bare Cu(111) versus amorphous SiO2 with 4.1 OH per nm², initial uptake of bis(hexafluoroacetylacetonato)copper with no inhibitor, precursor at 10 Pa
functional: transition-state theory on optB88-vdW//r²SCAN+rVV10 (no better than guessing on published processes)
remark: r2SCAN+rVV10 missed its lab check on sticking probabilities; first steps on ideal surfaces, not a film's selectivity; one patch of a glass that a learned potential made; the slab has a lower form; this approach missed its lab check on selectivity; uptake on Cu(111) may be too high
orders of magnitude by which uptake on Cu(111) is faster than on SiO2 at 250 °C: 1.2